DFT results

With r²SCAN, we obtain for CuAuSe2S2 (P21/m) a square root of the a-axis mean-square displacement of Cu at 298 K of 0.140 Å, an rms vibrational amplitude of Cu in the b direction at 298 K of 0.112 Å, an rms vibrational amplitude of copper in the c direction at 298 K of 0.110 Å, a square root of the a-axis mean-square displacement of Au at 298 K of 0.101 Å, an rms vibrational amplitude of Au in the b direction at 298 K of 0.087 Å and an rms vibrational amplitude of gold in the c direction at 298 K of 0.087 Å.
With r²SCAN, we obtain for SrSnSi3O9 (P-6c2) an rms vibrational amplitude of strontium in the c direction at 298 K of 0.119 Å, an rms displacement of Sr perpendicular to c at 298 K of 0.095 Å, an rms vibrational amplitude of tin in the c direction at 298 K of 0.059 Å, an rms displacement of Sn perpendicular to c at 298 K of 0.067 Å, an rms vibrational amplitude of silicon in the c direction at 298 K of 0.067 Å and an rms displacement of Si perpendicular to c at 298 K of 0.064 Å.
With r²SCAN, we obtain for BiMgIrO6 (P-31c) an rms vibrational amplitude of oxygen in the c direction at 298 K of 0.083 Å and an rms displacement of O perpendicular to c at 298 K of 0.079 Å.
Calculations on Ba2InTiS5 (Cmc21) with r2SCAN+rVV10 yield a square root of the a-axis mean-square displacement of Ti at 298 K of 0.092 Å, an rms vibrational amplitude of Ti in the b direction at 298 K of 0.100 Å, an rms vibrational amplitude of titanium in the c direction at 298 K of 0.095 Å, a square root of the a-axis mean-square displacement of S at 298 K of 0.101 Å, an rms vibrational amplitude of S in the b direction at 298 K of 0.107 Å and an rms vibrational amplitude of sulfur in the c direction at 298 K of 0.103 Å.
Calculations on Sr5Bi2Te2S6 (P-3m1) with r2SCAN+rVV10 yield an rms vibrational amplitude of strontium in the c direction at 298 K of 0.095 Å, an rms displacement of Sr perpendicular to c at 298 K of 0.090 Å, an rms vibrational amplitude of bismuth in the c direction at 298 K of 0.131 Å, an rms displacement of Bi perpendicular to c at 298 K of 0.111 Å, an rms vibrational amplitude of tellurium in the c direction at 298 K of 0.114 Å and an rms displacement of Te perpendicular to c at 298 K of 0.104 Å.
With r²SCAN, we obtain for BaPtTeO6 (P312) an rms vibrational amplitude of oxygen in the c direction at 298 K of 0.101 Å and an rms displacement of O perpendicular to c at 298 K of 0.088 Å.
Calculations on Pb3AlF9·H2O (P-1) with r²SCAN yield a square root of the a-axis mean-square displacement of F at 298 K of 0.144 Å, an rms vibrational amplitude of F in the b direction at 298 K of 0.153 Å and an rms vibrational amplitude of fluorine in the c direction at 298 K of 0.143 Å.
With r2SCAN+rVV10, we obtain for ScSbSe3 (P21/m) a square root of the a-axis mean-square displacement of Sc at 298 K of 0.096 Å, an rms vibrational amplitude of Sc in the b direction at 298 K of 0.091 Å, an rms vibrational amplitude of scandium in the c direction at 298 K of 0.110 Å, a square root of the a-axis mean-square displacement of Sb at 298 K of 0.102 Å, an rms vibrational amplitude of Sb in the b direction at 298 K of 0.098 Å and an rms vibrational amplitude of antimony in the c direction at 298 K of 0.120 Å.